[HSE06] alpha-quartz germania (#152), H_{i}–F_{O} complex, lowest-energy structure taken separately for each charge (remark: the pair may not be bound; not checked against measurements): lowest eigenvalue of the elastic dipole tensor in charge state +2, with the Fermi level at the VBM (positive for lattice expansion) = -4.9 eV, median eigenvalue of Pij for q = +2 and EF = Ev (positive = lattice expansion) = -0.2 eV, most positive principal value of the elastic dipole tensor for charge state +2, Fermi level pinned at the VBM (positive for an expansive defect) = 3.1 eV
[HSE06 on r2SCAN geometries] a-InGaZnO4 at a low density of 4.75 g/cm³, O atom (bonded to 1 In and 3 Zn; 3.37 Å from the defect) at an O vacancy holding one H (charge +1; as H on metal; the missing O was bonded to 3 In; nearest metals In at 1.9 Å, In at 2.1 Å, In at 2.1 Å, Zn at 3.2 Å and Zn at 3.4 Å) (remark: such values missed their lab check; a learned potential made the glass): NQCC C_Q for ¹⁷O = 3.34 MHz
[r2SCAN+rVV10] SiMe2(NMe2)2 adsorbed on fluorinated monoclinic ZrO2(-111), with 18.0 F per nm², coverage 0.75 per nm², intact (remark: the surface is metastable, as it has a lower form; a bond of the surface opens): deformation energy of the surface = 2.13 eV, energy cost of distorting the adsorbate from its free geometry to its adsorbed geometry = 0.72 eV, interaction energy of the strained adsorbate and surface in the distortion/interaction analysis = -4.66 eV, non-local van der Waals contribution to the adsorption energy = -0.39 eV
[r2SCAN] near-interface O vacancy in HfO2/Si(001), in a-HfO2 at a distance of 6.5 Å from interface 1, where the upper Si(001) surface meets HfO2, at a position bonded to 3 Hf (remark: one site in one model; a lower structure may be missing; the same calculation in HSE06 missed its lab check): defect level (+2/+1) above EV of silicon = 0.60 eV
[LAK on r2SCAN geometries] amorphous ternary oxide containing indium and zinc in a mole ratio of 1 to 3, In atom (bonded to 5 O; 3.93 Å from the defect) at an O vacancy (charge +2; the missing O was bonded to 2 In and 2 Zn; nearest metals In at 2.2 Å, Zn at 2.5 Å, Zn at 2.5 Å, In at 2.7 Å and In at 3.2 Å) (remark: such values missed their lab check, which had only other elements; a learned potential made the glass): ¹¹⁵In NMR quadrupolar coupling parameter C_Q = -183 MHz
[PBEsol on HSE06 geometries] silicon, C_{i}–Zn_{Si} complex, charge -1, spin 1/2, about C2v symmetry, nucleus: Si with 4 Si at 2.33 to 2.36 Å, 3.19 Å from the atom with the most spin, mean of 4 alike (remark: a lower, rearranged state exists; the isotropic part lacks core polarization): Si-29 contact hyperfine constant = -30.3 MHz, b(²⁹Si) (A∥ = a + 2b) = -2.75 MHz
[ωB97M-V//ωB97X-D3(BJ)] dissociative electron attachment to gas-phase TiClBr yielding Br⁻ and TiCl (remark: not checked against measurements): thermodynamic threshold (T = 0 K) = 1.06 eV
[r2SCAN+rVV10] polar o-HfO2 with 3.12% of the cations replaced by Ca and 1.56% of the O sites left vacant as compensation, film constrained in plane to the (111) net of the polar phase, biaxially strained by -3%, own lowest-energy orientation, alloy modeled by one Hf31CaO63 SQS: volume per cation site = 32.17 Å3, σ∥ (mean in-plane stress, tensile positive) = -13.1 GPa
[rev-vdW-DF2] Ni(CH3CH(CH3)NCHCHNC(CH3)CH3) adsorbed on Ni(111) (remark: this method missed its lab check): reaction energy to form it from solid nickel and gaseous CH4, NH3 and H2 = 6.92 eV
[RPBE//rev-vdW-DF2] NHNH* → NHN* + H* on Ir(211): forward activation barrier from the adsorbed reactant = 1.30 eV, transition-state level on the energy profile, with the gas-phase reactant as zero = -1.02 eV
[RPBE-D3//r2SCAN+rVV10] atomic F adsorbed on GaAs(110), with one OH on each top Ga and one H on each top As, coverage 0.74 per nm², reacted: HF (with H from the surface, unbound) (remark: not checked against measurements; the surface is metastable, as it has a lower form; other products may be lower): adsorption energy of the reacted state relative to the gas-phase molecule (negative if exothermic) = -3.59 eV
[r2SCAN on r2SCAN+rVV10 geometries] substrate-free HfO2 film 5 cation layers thick, cut parallel to the (-111) plane of the monoclinic P21/c crystal, 1 NH3(ads) per side per cell, cell area 44 Å² (remark: not checked against measurements; sensitive to the arrangement of H): absolute value of the vacuum-level discontinuity across the film = 0.00 eV
[r2SCAN] interstitial B at the Σ3 (112)[1-10] symmetric tilt grain boundary in L12 Al3Sc, 1 solute atom per 1.64 nm² (remark: not checked against measurements; the host has moments that may be an artifact; the cut leaves faces that lie above the crystal's plain ones): Rice-Wang strengthening energy per solute atom (positive = strengthening, negative = embrittling), solute in its most stable site on either fracture surface = -0.47 eV, segregation-induced change in ideal work of fracture per unit area, solute at its most stable site on either fracture surface = -0.05 J m⁻², fracture-surface segregation energy, lowest over the sites of both surfaces, relative to interstitial solute in bulk Al3Sc (negative = attractive) = -1.68 eV
[r2SCAN ΔSCF on r2SCAN+rVV10 geometries] Cu(111) (clean surface), Br atom (bonded to Zr, and to 2 Cu of the surface; one of 2 alike) of intact adsorbed ZrBr4, surface coverage 1.14 nm⁻² (remark: not checked against measurements): Br 3d5/2 core-level shift (CLS) from Br bound to Zr in gas-phase ZrBr4 after conversion to the vacuum scale by adding the adsorbate-free surface's work function = -2.21 eV, initial-state term of ΔEB(Br 3d5/2) relative to Br attached to Zr in ZrBr4 gas, after adding the work function Φ of the adsorbate-free surface = 0.24 eV, final-state term of ΔBE(Br 3d5/2) vs. Br bonded to Zr in gas-phase ZrBr4, after adding the work function Φ of the adsorbate-free surface = -2.45 eV
[optB88-vdW//rev-vdW-DF2] reaction Mo(OH)* → Mo* + OH* on Si-terminated hexagonal MoSi2(10-11) (remark: this method puts whole depositions too far uphill): reaction energy E_rxn, non-interacting separate adsorbates = 0.27 eV
[RPBE + defect scattering theory] NiSi2 (Fm-3m), interstitial Pt (remark: not checked against measurements; the real crystal may never be dilute in its defects): dilute-limit defect resistivity per at.% = 21.3 μΩ cm per at.%